First-principles data

Al10 Cu4 Ru1 (space group R-3m, #166); MACE-MPA-0 (machine-learned potential); C44: 42.91 GPa
Hf1 N3 Nb1 Ti1 (space group I4mm, #107); MACE-MPA-0 (machine-learned potential); C44: 74.07 GPa; Voigt-Reuss-Hill Poisson ratio ν_VRH: 0.321; polycrystalline P-wave velocity: 6.726 km s⁻¹; vt (polycrystal): 3.456 km s⁻¹; Debye temperature derived from elastic moduli: 520.0 K